Computed values

r²SCAN predicts that Ti5Sb [P-62m] has an absorption of a small sphere in water (400 to 700 nm) of 13 μm²/μm³ and an absorption of a small sphere in water (700 to 1350 nm) of 4.2 μm²/μm³.
r²SCAN predicts that monoclinic PdTi₂Se₄ [C2/m, monoclinic] has a formation energy of -1.10 eV per atom.